Formula & Symmetry & Case & Functional & Remark & Result \\
\hline
anatase TiO2 & I4_1/amd, #141 & F_O–Mg_Ti, charge 0, spin 1/2, about C2v symmetry, nucleus: O with 3 Ti at 1.92 to 2.00 Å, 2.7 Å from the atom with the most spin, mean of 4 alike & r²SCAN on HSE06 geometries & this charge is never the stable one & quadrupolar coupling constant χ of oxygen-17 -1.01 MHz; ∫(ρ↑ − ρ↓) dV over the atom's Voronoi cell 0.046 electrons \\
monoclinic HfO2 & P2_1/c, #14 & Sc_Hf–V_O, charge 0, spin 1/2, on the O site with 3 Hf at a mean 2.08 Å, about C1 symmetry, nucleus: O with 3 Hf at 2.10 to 2.26 Å and 1 Sc at 2.23 Å, 4.43 Å from the atom with the most spin & r²SCAN on HSE06 geometries & - & quadrupolar coupling constant χ of oxygen-17 1.08 MHz; ∫(ρ↑ − ρ↓) dV over the atom's Voronoi cell 0.054 electrons \\
alpha-Al2O3 & - & Rh_i center, charge 0, spin 1/2, about C1 symmetry, nucleus: O with 4 Al at 1.89 to 2.01 Å and 1 Rh at 2.41 Å, 2.41 Å from the atom with the most spin & PBEsol on HSE06 geometries & the sign means little, as η is near 1 & quadrupolar coupling constant χ of oxygen-17 -1.36 MHz \\
monoclinic ZrO2 & P21/c & F on O's site next to Ga on Zr's site, charge +1, spin 1/2, on the O site with 3 Zr at a mean 2.09 Å, about C1 symmetry, nucleus: O with 3 Zr at 2.04 to 2.19 Å, 2.8 Å from the atom with the most spin & DFT-HSE06 & a lower, rearranged state exists; the sign means little, as η is near 1 & quadrupolar coupling constant χ of oxygen-17 1.02 MHz; η_EFG 0.94 \\